DFT results

crystal	symmetry	functional	result
Y3Mg3PdSi2	P-62m	DFT (r2SCAN)	N_4d(E_F) of Y in states/(eV·Y atom) 0.53; N_4d(E_F) of Pd in states/(eV·Pd atom) 0.074; N_3p(E_F) of Si in states/(eV·Si atom) 0.18
RbTi2(PO4)3	R-3c	DFT (r2SCAN)	mean atoms-in-molecules (AIM) charge on Rb 0.90 e; mean atoms-in-molecules (AIM) charge on Ti 2.48 e; mean atoms-in-molecules (AIM) charge on P 3.91 e; mean atoms-in-molecules (AIM) charge on O -1.47 e
Sc6MgIn	P4/mmm	DFT (r2SCAN)	V_zz(Mg) -0.41 ×10²¹ V/m²; (V_xx − V_yy)/V_zz at the Mg site 0.00; Mg quadrupolar coupling constant C_Q (absolute value) 2.00 MHz; position of the highest-frequency peak in the magnesium NQR spectrum 0.599 MHz; V_zz(In) 1.39 ×10²¹ V/m²; (V_xx − V_yy)/V_zz at the In site 0.00
RhAl2	Fd-3m	DFT (r2SCAN)	reflectance at a wavelength of 450 nm 52 %; reflectance at a wavelength of 550 nm 54 %; reflectance at a wavelength of 633 nm 56 %; reflectance at a wavelength of 650 nm 55 %
La2MgPd4Zn3	P-4m2	DFT (r2SCAN)	N_5d(E_F) of La in states/(eV·La atom) 0.90; N_4f(E_F) of La in states/(eV·La atom) 0.096; N_4d(E_F) of Pd in states/(eV·Pd atom) 0.14; N_3d(E_F) of Zn in states/(eV·Zn atom) 0.008
Cs2CeS2Cl2	I4/mmm	hybrid DFT (HSE06)	computed min. direct gap 1.37 eV; computed E_gap with SO coupling 1.19 eV; computed minimum vertical band gap in the presence of SOC 1.19 eV
Sr3LaFe2Ta2O12	P1	r2SCAN+U	highest spin moment in any atom-centred sphere 4.02 μB
Ti6Pd5Zn	Cmmm	DFT (r2SCAN)	shortest Ti–Pd distance 2.77 Å; shortest Ti–Zn distance 2.79 Å
C10H12CuN8S2	P21/c	r2SCAN+rVV10	S quadrupolar coupling constant C_Q (absolute value) 33.9 MHz; position of the highest-frequency peak in the sulfur NQR spectrum 17.0 MHz
Hf2Pd5Pt	Pbam	DFT (r2SCAN)	DOS at the Fermi level 0.11 per eV per atom
TiMo3Fe8	P3m1	DFT (r2SCAN)	stiffness matrix element C11 328 GPa; stiffness matrix element C12 109 GPa; stiffness matrix element C13 106 GPa; stiffness matrix element C33 343 GPa; stiffness matrix element C44 93.3 GPa; stiffness matrix element C14 4.1 GPa
CoNi	P4/nmm	DFT (r2SCAN)	average volume per atom 10.6 Å3/atom
CsCuSc2S4	Cmcm	r2SCAN shifted to the HSE06 gap	long-wavelength refractive index 2.58; electronic contribution to the dielectric constant 6.65; refractive index at 589 nm 2.88; birefringence Δn at long wavelengths 0.196; birefringence value (Δn) at λ = 589 nm 0.393; threshold energy for direct absorption of 1 per micrometer 1.96 eV
Y2MnIr3	P63/mmc	DFT (r2SCAN)	Y 4d PDOS per atom integrated over occupied states 2.2; occupied Y 4d band center relative to the Fermi level -2.64 eV; Mn 3d PDOS per atom integrated over occupied states 5.6; occupied Mn 3d band center relative to the Fermi level -2.82 eV; Ir 5d PDOS per atom integrated over occupied states 8.0; occupied Ir 5d band center relative to the Fermi level -2.83 eV
Ba12AgAu6	Im-3	DFT (r2SCAN)	magnetic moment 0.03 μB/atom
YTaC2	Pnma	DFT (r2SCAN)	plasma energy 2.81 eV; rms electron group velocity at E_F 4.13 ×10⁵ m/s; ρ_0λ product 27.5 ×10⁻¹⁶ Ω m²; smallest intraband plasma frequency 2.30 eV; maximum plasma energy ħω_p 3.52 eV; electrical resistivity times electron mean free path (ρ·λ) for transport along the best axis 19.6 ×10⁻¹⁶ Ω m²
Rb2Np3O8(TeO3)2	P-1	DFT (r2SCAN)	computed min. direct gap 1.13 eV; computed E_gap with SO coupling 0.83 eV
Ba2Rh4Sn3Bi	P-4m2	DFT (r2SCAN)	V_zz(Ba) -1.51 ×10²¹ V/m²; (V_xx − V_yy)/V_zz at the Ba site 0.64; Ba quadrupolar coupling constant C_Q (absolute value) 8.60 MHz; position of the highest-frequency peak in the barium NQR spectrum 4.59 MHz; V_zz(Bi) -37.3 ×10²¹ V/m²; (V_xx − V_yy)/V_zz at the Bi site 0.00
Li3Au3Zn2	Immm	DFT (r2SCAN)	reflectance at a wavelength of 450 nm 68 %; reflectance at a wavelength of 550 nm 75 %; reflectance at a wavelength of 633 nm 76 %; reflectance at a wavelength of 650 nm 76 %
C10H18P2Sn	C2/c	r2SCAN+rVV10	average Bader volume per Sn atom 32.8 Å^3; average Bader volume per C atom 9.5 Å^3; average Bader volume per P atom 23.0 Å^3; average Bader volume per H atom 7.0 Å^3
MoRhPd	I4mm	DFT (r2SCAN)	V_zz(Pd) 4.18 ×10²¹ V/m²; (V_xx − V_yy)/V_zz at the Pd site 0.00; Pd quadrupolar coupling constant C_Q (absolute value) 66.7 MHz; position of the highest-frequency peak in the palladium NQR spectrum 20.0 MHz
CeCd3	Fm-3m	DFT (r2SCAN)	mean atoms-in-molecules (AIM) charge on Ce 1.27 e; mean atoms-in-molecules (AIM) charge on Cd -0.42 e
CaWO4	I41/a	hybrid DFT (HSE06)	computed min. direct gap 5.71 eV; computed E_gap with SO coupling 5.67 eV; computed minimum vertical band gap in the presence of SOC 5.67 eV
CaNiPdO4	Imma	r2SCAN+U	V_zz(Ca) -2.21 ×10²¹ V/m²; (V_xx − V_yy)/V_zz at the Ca site 0.10; Ca quadrupolar coupling constant C_Q (absolute value) 2.18 MHz; position of the highest-frequency peak in the calcium NQR spectrum 0.466 MHz; V_zz(Ni) 6.73 ×10²¹ V/m²; (V_xx − V_yy)/V_zz at the Ni site 0.09
YMgCu10	Pmmm	DFT (r2SCAN)	mean atoms-in-molecules (AIM) charge on Y 1.75 e; mean atoms-in-molecules (AIM) charge on Mg 1.59 e; mean atoms-in-molecules (AIM) charge on Cu -0.33 e
Y3Rh2Sn	P4/mmm	DFT (r2SCAN)	average volume per atom 22.2 Å3/atom
TlAgI3	P21/m	r2SCAN+rVV10	average Bader volume per Tl atom 33.1 Å^3; average Bader volume per Ag atom 20.7 Å^3; average Bader volume per I atom 41.3 Å^3
K2TeClF5	P21/c	hybrid DFT (HSE06)	computed VBM–CBM gap 6.08 eV
MnTa2NbS8	Pmm2	r2SCAN+rVV10	plasma energy 1.74 eV; rms electron group velocity at E_F 2.29 ×10⁵ m/s; ρ_0λ product 40.7 ×10⁻¹⁶ Ω m²; smallest intraband plasma frequency 0.35 eV; maximum plasma energy ħω_p 2.48 eV; electrical resistivity times electron mean free path (ρ·λ) for transport along the best axis 20.0 ×10⁻¹⁶ Ω m²
Pb2ZrTiO6	R3m	r2SCAN + spin-orbit coupling	valence-band spin splitting 11 meV; k-linear spin-splitting coefficient of the valence band 0.36 eV Å; CB spin splitting 0.00 meV
Rb2NaTlBr6	P21/c	r2SCAN+rVV10	Na quadrupolar coupling constant C_Q (absolute value) 0.370 MHz; position of the highest-frequency peak in the sodium NQR spectrum 0.198 MHz; V_zz(Tl) 2.33 ×10²¹ V/m²; (V_xx − V_yy)/V_zz at the Tl site 0.29
Zn6GaAl5	Cmmm	DFT (r2SCAN)	formation energy from the elements 0.06 eV/atom